Formula, Symmetry, System, Method, Remark, Result
Ti-doped tetragonal Hf0.5Zr0.5O2 (P42/nmc) with 6.25% of the cation sites substituted, -, "in-plane cell vectors of the polar phase's (001) plane scaled by -1% biaxial strain, own orientation of lowest energy, one special quasi-random Hf15Zr15Ti2O64 cell", r2SCAN+rVV10, -, density 8.173 g/cm³; effective polar phonon frequency 209 cm-1
tetragonal (P42/nmc) Hf0.5Zr0.5O2 with Lu on 6.25% of the cation sites and compensating vacancies on 1.56% of the O sites, -, "clamped to the polar phase's (111) plane at -2% biaxial strain, in its own lowest orientation, one quasi-random Hf15Zr15Lu2O63 cell", r2SCAN+rVV10, "the tetragonal cell is distorted, and is tetragonal only on average", density 8.408 g/cm³; effective polar phonon frequency 245 cm-1
wz-AlN with a cation-site Sc concentration of 20.8%, -, "cell and ions relaxed to zero stress, single Al38Sc10N48 SQS cell", r2SCAN+rVV10, -, density 3.351 g/cm³; effective polar phonon frequency (perpendicular to c) 635 cm-1; effective polar phonon frequency (along c) 537 cm-1
monoclinic (P21/c) HfO2 with Ce on 6.25% of the cation sites, -, "clamped to the polar phase's (111) plane at +2% biaxial strain, in its own lowest orientation, one quasi-random Hf30Ce2O64 cell", r2SCAN+rVV10, -, density 10.262 g/cm³; effective polar phonon frequency 330 cm-1
Mo54Si36C10 with an amorphous structure, -, from a melt-quench simulation, DFT (PBEsol), a learned potential made the glass, density 7.66 g/cm³
wurtzite GaN with Mg on 12.5% of the cation sites and Mo on 4.17% of the cation sites, -, "stress-free, one quasi-random Ga40Mg6Mo2N48 cell", r2SCAN+rVV10, -, density 5.662 g/cm³; effective polar phonon frequency (perpendicular to c) 517 cm-1; effective polar phonon frequency (along c) 478 cm-1
cubic AlRh, #221, "antisite disorder, S_LRO = 0.91, versus 1 for the ordered crystal and 0 for random site occupancy", DFT (PBEsol), -, density 8.12 g/cm³; volume change from the perfect crystal with as many sites (uncertain by 0.5 points or more) 1.3 %
hexagonal TaN, #187, "randomly placed H atoms on N sites, c = 2.9/100 per lattice site, or 6% relative to N sites only", DFT (PBEsol), -, density 15.2 g/cm³; volume change from the perfect crystal with as many sites (uncertain by 0.5 points or more) 0.1 %
polar orthorhombic (Pca21) Hf0.5Zr0.5O2 with Ga on 6.25% of the cation sites and Ta on 6.25% of the cation sites, -, "stress-free, one quasi-random Hf14Zr14Ga2Ta2O64 cell", r2SCAN+rVV10, -, density 8.288 g/cm³; effective polar phonon frequency 303 cm-1
P21/c-phase ZrO2 doped with silicon (3.12% of cations) and containing uncompensated oxygen vacancies (1.56% of oxygen sites), -, "cell and ions relaxed to zero stress, single Zr31SiO63 SQS cell", r2SCAN+rVV10, -, density 5.738 g/cm³; effective polar phonon frequency 357 cm-1
IrAl, Pm-3m, "randomly placed Al vacancies, 11.8 per 100 lattice sites, or 24% of the Al sites", DFT (PBEsol), -, density 14.1 g/cm³; volume change from the perfect crystal with as many sites (uncertain by 0.5 points or more) -6.2 %
tetragonal (P42/nmc) ZrO2 with Al on 6.25% of the cation sites and compensating vacancies on 1.56% of the O sites, -, "stress-free, one quasi-random Zr30Al2O63 cell", r2SCAN+rVV10, -, density 5.921 g/cm³; effective polar phonon frequency 225 cm-1
tetragonal (P42/nmc) ZrO2 with Nd on 6.25% of the cation sites and compensating vacancies on 1.56% of the O sites, -, "clamped to the polar phase's (001) plane at +2% biaxial strain, in its own lowest orientation, one quasi-random Zr30Nd2O63 cell", r2SCAN+rVV10, "the tetragonal cell is distorted, and is tetragonal only on average", density 5.879 g/cm³; effective polar phonon frequency 247 cm-1
"tetragonal P42/nmc Hf0.5Zr0.5O2 with In and Ta substituting 3.12% and 3.12% of the cations, respectively", -, "cell and ions relaxed to zero stress, single Hf15Zr15InTaO64 SQS cell", r2SCAN+rVV10, -, density 8.350 g/cm³
cubic HfN, #225, "randomly placed Ti atoms on Hf sites, c = 2.9/100 per lattice site, or 6% relative to Hf sites only", DFT (PBEsol), -, density 13.7 g/cm³; volume change from the perfect crystal with as many sites (uncertain by 0.5 points or more) -0.8 %
wurtzite AlN with In on 16.7% of the cation sites and Gd on 16.7% of the cation sites, -, "stress-free, one quasi-random Al32In8Gd8N48 cell", r2SCAN+rVV10, -, density 5.224 g/cm³; effective polar phonon frequency (perpendicular to c) 553 cm-1; effective polar phonon frequency (along c) 498 cm-1
NiAl, Pm-3m, "randomly placed Ni vacancies, 6.1 per 100 lattice sites, or 12% of the Ni sites", DFT (PBEsol), -, density 5.65 g/cm³; volume change from the perfect crystal with as many sites (uncertain by 0.5 points or more) -1.2 %
"tetragonal P42/nmc phase of ZrO2 in which aluminum replaces 12.5% of the cations, filling consecutive cation planes normal to the polar phase's b axis one at a time, and 3.12% of the oxygen atoms are removed for charge balance", -, Zr28Al4O62 cell at its equilibrium lattice parameters, r2SCAN+rVV10, -, density 5.782 g/cm³; effective polar phonon frequency 244 cm-1
"tetragonal (P42/nmc) Hf0.5Zr0.5O2 with Gd on 12.5% of the cation sites, Ti on 6.25% of the cation sites and compensating vacancies on 3.12% of the O sites", -, "stress-free, one quasi-random Hf13Zr13Gd4Ti2O62 cell", r2SCAN+rVV10, "the tetragonal cell is distorted, and is tetragonal only on average", density 7.994 g/cm³; effective polar phonon frequency 241 cm-1
"Hf0.75Zr0.25O2:La (Pca2₁, 12.5% cation-site substitution, 3.12% of O sites vacant for charge balance)", -, "cell and ions relaxed to zero stress, single Hf21Zr7La4O62 SQS cell", r2SCAN+rVV10, -, density 8.879 g/cm³; effective polar phonon frequency 274 cm-1
Hf-doped wurtzite Al0.67Sc0.33N with Hf on 6.25% of cation sites and charge-compensating vacancies on 2.08% of cation sites, -, "cell and ions relaxed to zero stress, single Al28Sc16Hf3N48 SQS cell", r2SCAN+rVV10, -, density 3.954 g/cm³; effective polar phonon frequency (perpendicular to c) 599 cm-1; effective polar phonon frequency (along c) 466 cm-1
CuAl, C2/m, "randomly placed Al atoms on Cu sites, 3.0 per 100 lattice sites, or 6% of the Cu sites", DFT (PBEsol), -, density 5.30 g/cm³; volume change from the perfect crystal with as many sites (uncertain by 0.5 points or more) 1.5 %
polar orthorhombic (Pca21) HfO2 with Gd on 6.25% of the cation sites and compensating vacancies on 1.56% of the O sites, -, "(111) film at 0% biaxial strain, one quasi-random Hf30Gd2O63 cell", r2SCAN+rVV10, -, density 10.318 g/cm³; effective polar phonon frequency 302 cm-1
cubic NiSi2, #225, "randomly placed P atoms on Si sites, c = 12.1/100 per lattice site, or 18% relative to Si sites only", DFT (PBEsol), -, density 4.87 g/cm³; volume change from the perfect crystal with as many sites (uncertain by 0.5 points or more) 1.0 %
"beryllium- and titanium-codoped wurtzite AlN, with 8.33% and 8.33% of cation sites occupied, respectively", -, "cell and ions relaxed to zero stress, single Al40Be4Ti4N48 SQS cell", r2SCAN+rVV10, -, density 3.322 g/cm³; effective polar phonon frequency (perpendicular to c) 647 cm-1; effective polar phonon frequency (along c) 564 cm-1
cubic ZrN, #225, "randomly placed H atoms on N sites, c = 12.0/100 per lattice site, or 24% relative to N sites only", DFT (PBEsol), -, density 7.18 g/cm³; volume change from the perfect crystal with as many sites (uncertain by 0.5 points or more) 0.0 %
solid Cu4(C6H15SSi)4 (C6H15SSi has SMILES CC(C)(C)[Si](C)(C)[S-]), -, "molecular crystal in the P-1 structure, primitive cell of 2 formula units", rev-vdW-DF2, -, density 1.438 g/cm³
monoclinic (P21/c) ZrO2 with Si on 6.25% of the cation sites, -, "clamped to the polar phase's (001) plane at -2% biaxial strain, in its own lowest orientation, one quasi-random Zr30Si2O64 cell", r2SCAN+rVV10, the monoclinic phase is strongly distorted, density 5.750 g/cm³; effective polar phonon frequency 358 cm-1
P21/c ZrO2 with 3.12% of the cations replaced by Y and 3.12% by V, -, "cell and ions relaxed to zero stress, single Zr30YVO64 SQS cell", r2SCAN+rVV10, -, density 5.757 g/cm³; effective polar phonon frequency 338 cm-1
amorphous SiOCN containing 11 atomic percent hydrogen (modeled as Si40O40N18C10H14), -, "5 cells, 122 atoms per cell", r2SCAN+rVV10, the glass is a bond-switching model, density 2.34 g/cm³
amorphous Zr61Ni39, -, without spin, r2SCAN meta-GGA, not checked against measurements; a learned potential made the glass, density 7.21 g/cm³; density of states at the Fermi level 0.94 states/(eV atom)
SnCl2 in the solid state, -, "chain structure, space group Pnma, 4 formula units per primitive cell", rev-vdW-DF2, -, density 4.021 g/cm³; shortest lattice constant 4.382 Å; middle lattice constant 7.736 Å; longest lattice constant 9.241 Å